| formula | symmetry | case | theory | highest long-lived on-site d-electron moment in the paramagnetic (PM) phase [Bohr magnetons] | max. instantaneous d moment [Bohr magnetons] |
|---|---|---|---|---|---|
| WCrSi4C6 | P3m1 | +0.8% biaxial strain in the (0001) plane | PBEsol+DMFT | 1.637 | 2.351 |